Simulation summary

compound & space group & functional & result & measured \\
\hline
Li$_2$Mn$_2$O$_5$ & C2, #5 & r2SCAN+U & mass per unit volume 4.17 g/cm3; formation energy with respect to competing phases 65 meV/atom & - \\
ZnTiB$_2$O$_6$ & C2/c, #15 & r2SCAN & mass per unit volume 4.35 g/cm3; formation energy with respect to competing phases 90 meV/atom; cohesion energy 6.11 eV atom⁻¹ & - \\
PaCI & P4/nmm & r2SCAN+rVV10 & mass per unit volume 8.31 g/cm3; formation energy with respect to competing phases -177 meV/atom; cohesion energy 6.28 eV atom⁻¹ & - \\
CeMgF$_6$ & Fm$\bar{3}$m, #225 & r2SCAN+rVV10 & mass per unit volume 3.27 g/cm3; formation energy with respect to competing phases 64 meV/atom; cohesion energy 5.32 eV atom⁻¹ & - \\
BeVO$_2$(AsO$_4$) & P1, #1 & r2SCAN & mass per unit volume 3.25 g/cm3; formation energy with respect to competing phases 3 meV/atom; cohesion energy 5.28 eV atom⁻¹ & - \\
LiEuAs & Pnma & r2SCAN+rVV10 & mass per unit volume 6.02 g/cm3; formation energy with respect to competing phases -50 meV/atom; cohesion energy 3.58 eV atom⁻¹; DOS at the Fermi level 0.16 per eV per atom & - \\
VBeC & P4/nmm & PBE & mass per unit volume 5.01 g/cm3; cohesion energy 5.86 eV atom⁻¹; DOS at the Fermi level 0.41 per eV per atom & - \\
RaThBr6 & P-31c & r2SCAN+rVV10 & mass per unit volume 4.80 g/cm3; formation energy with respect to competing phases 89 meV/atom; cohesion energy 4.20 eV atom⁻¹ & - \\
Cs2Li3I5 & Immm & r2SCAN+rVV10 & mass per unit volume 3.89 g/cm3; formation energy with respect to competing phases 74 meV/atom; cohesion energy 2.84 eV atom⁻¹ & - \\
ErRhGe & Pnma & r2SCAN & mass per unit volume 10.42 g/cm3; formation energy with respect to competing phases -40 meV/atom; DOS at the Fermi level 0.38 per eV per atom & - \\
ZrO(CN$_2$) & Imm2, #44 & rev-vdW-DF2 & mass per unit volume 3.09 g/cm3; formation energy with respect to competing phases 320 meV/atom & - \\
NaCo2(PO4)2 & P1, #1 & r2SCAN & mass per unit volume 3.34 g/cm3; formation energy with respect to competing phases 53 meV/atom; cohesion energy 5.05 eV atom⁻¹ & - \\
M'-LuTaO$_4$ & P2/c, #13 & r2SCAN & mass per unit volume 9.73 g/cm3; formation energy with respect to competing phases -63 meV/atom & LuTaO4 (phase not stated): density 9.75 g/cm³ \\
NaLiRu$_2$O$_6$ & R$\bar{3}$, #148 & r2SCAN & mass per unit volume 5.31 g/cm3; formation energy with respect to competing phases 42 meV/atom; cohesion energy 4.63 eV atom⁻¹ & - \\
CsSn2BS6 & P1 & r2SCAN & mass per unit volume 3.63 g/cm3; formation energy with respect to competing phases 23 meV/atom; cohesion energy 3.80 eV atom⁻¹ & - \\
strontium europium tantalum oxide (Sr2EuTaO6) & R-3, #148 & r2SCAN & mass per unit volume 6.92 g/cm3; formation energy with respect to competing phases 11 meV/atom; cohesion energy 6.33 eV atom⁻¹ & - \\
AgSbN$_2$F$_6$ & P$\bar{1}$, #2 & r2SCAN & mass per unit volume 3.88 g/cm3; formation energy with respect to competing phases 8 meV/atom; cohesion energy 3.80 eV atom⁻¹ & - \\
BiCuHgOSe2 & P2_1/m & r2SCAN+rVV10 & mass per unit volume 8.92 g/cm3; formation energy with respect to competing phases 126 meV/atom; cohesion energy 3.08 eV atom⁻¹ & - \\
CsNaCd$_3$S$_4$ & R3m, #160 & r2SCAN & mass per unit volume 4.27 g/cm3; cohesion energy 2.82 eV atom⁻¹ & - \\
K$_2$BiTaO$_6$ & R$\bar{3}$m, #166 & r2SCAN & mass per unit volume 6.93 g/cm3; formation energy with respect to competing phases 39 meV/atom; cohesion energy 4.97 eV atom⁻¹ & - \\
TiNi$_6$Si & P4/mmm, #123 & r2SCAN & mass per unit volume 8.16 g/cm3; formation energy with respect to competing phases 6 meV/atom; cohesion energy 5.10 eV atom⁻¹; DOS at the Fermi level 0.31 per eV per atom & - \\
delafossite CuAlO$_2$ & R$\bar{3}$m, #166 & r2SCAN & mass per unit volume 5.14 g/cm3; formation energy with respect to competing phases -30 meV/atom; cohesion energy 5.58 eV atom⁻¹ & density 5.06 g/cm³ (delafossite) \\
SrCa$_2$F$_6$ & Immm, #71 & r2SCAN+rVV10 & mass per unit volume 3.68 g/cm3; formation energy with respect to competing phases 13 meV/atom; cohesion energy 5.56 eV atom⁻¹ & - \\
KCuZnTe2 & I-4m2 & r2SCAN & mass per unit volume 5.15 g/cm3; formation energy with respect to competing phases 37 meV/atom; cohesion energy 2.78 eV atom⁻¹ & KCuZnTe2 (tetragonal, I4/mmm): density 5.172 g/cm³ (calculated from X-ray cell) \\
HfAs & Fm$\bar{3}$m, #225 & r2SCAN & mass per unit volume 10.70 g/cm3; cohesion energy 5.67 eV atom⁻¹; DOS at the Fermi level 0.45 per eV per atom & - \\
Th$_2$ZnAl$_3$ & P6/mmm, #191 & r2SCAN & mass per unit volume 7.29 g/cm3; formation energy with respect to competing phases -18 meV/atom; cohesion energy 4.49 eV atom⁻¹; DOS at the Fermi level 0.46 per eV per atom & - \\
CoZnAl$_2$ & P4$_2$/mnm, #136 & r2SCAN & mass per unit volume 4.99 g/cm3; formation energy with respect to competing phases 45 meV/atom; cohesion energy 3.63 eV atom⁻¹; DOS at the Fermi level 0.15 per eV per atom & - \\
Co2VSn & Fm-3m & PBEsol & mass per unit volume 9.13 g/cm3; DOS at the Fermi level 1.19 per eV per atom & - \\
BeSiO2(SO4) & P212121 & r2SCAN & mass per unit volume 2.39 g/cm3; formation energy with respect to competing phases 84 meV/atom; cohesion energy 5.41 eV atom⁻¹ & - \\
PbGeF$_6$ & R$\bar{3}$m, #166 & r2SCAN & mass per unit volume 6.40 g/cm3; cohesion energy 4.18 eV atom⁻¹ & - \\
Zr$_3$Nb$_2$Ge$_3$B & P6$_3$/mcm, #193 & r2SCAN & mass per unit volume 7.56 g/cm3; formation energy with respect to competing phases 15 meV/atom; cohesion energy 6.17 eV atom⁻¹; DOS at the Fermi level 0.32 per eV per atom & - \\
TaNb$_2$S$_6$ & P$\bar{3}$1m, #162 & r2SCAN+rVV10 & mass per unit volume 5.30 g/cm3; formation energy with respect to competing phases 32 meV/atom; cohesion energy 5.67 eV atom⁻¹; DOS at the Fermi level 0.61 per eV per atom & - \\